compound	space group	theory	remark	result
triclinic Ba7Ag(BO3)6	P-1	DFT-HSE06	-	calculated minimum direct band gap 0.38 eV
monoclinic Na4GeSe4·14H2O	C2	DFT-HSE06	-	calculated minimum direct band gap 3.46 eV; calculated fundamental gap including spin–orbit effects 3.37 eV
monoclinic KInPu2Cl8	P2/m	DFT-HSE06	-	calculated minimum direct band gap 2.35 eV
monoclinic KGeWO5	C2/c	r2SCAN+U	-	calculated minimum direct band gap 1.24 eV; calculated fundamental gap including spin–orbit effects 1.11 eV
orthorhombic Fe3O2F4	Cmmm	DFT-HSE06	-	calculated minimum direct band gap 1.96 eV
SmMnTeO6	Cc	DFT-HSE06	4f levels left out	calculated minimum direct band gap 3.03 eV; calculated fundamental gap including spin–orbit effects 2.89 eV
CsK2PbCl5	Immm	DFT-HSE06	-	calculated minimum direct band gap 4.09 eV; calculated fundamental gap including spin–orbit effects 3.29 eV; calculated Eg^dir (with SOC) 3.38 eV
C18H12MnNO7	P-1	r2SCAN+rVV10	-	calculated minimum direct band gap 2.88 eV
RbCeAuSe3	Cmcm	DFT-HSE06	-	calculated minimum direct band gap 1.58 eV; calculated fundamental gap including spin–orbit effects 1.24 eV; calculated Eg^dir (with SOC) 1.41 eV
Cr4Se3S3	R3	DFT-HSE06	-	calculated minimum direct band gap 1.25 eV
orthorhombic LiCaVO4	Cmcm	DFT-HSE06	-	calculated minimum direct band gap 5.31 eV; calculated fundamental gap including spin–orbit effects 5.24 eV
monoclinic Cs2K2IrO4	C2/m	DFT-HSE06	-	calculated minimum direct band gap 2.40 eV
Na2TlCeBr6	R3	DFT-HSE06	-	calculated minimum direct band gap 4.56 eV
trigonal RaCoOsO6	P312	DFT-HSE06	-	calculated minimum direct band gap 1.95 eV
cubic Cs2LiBiCl6	Fm-3m	DFT-HSE06	-	calculated minimum direct band gap 4.92 eV; calculated fundamental gap including spin–orbit effects 3.37 eV; calculated Eg^dir (with SOC) 3.87 eV
monoclinic C10H14Cl2F5N3Ti	C2/c	DFT-HSE06	-	calculated minimum direct band gap 3.26 eV; calculated fundamental gap including spin–orbit effects 3.26 eV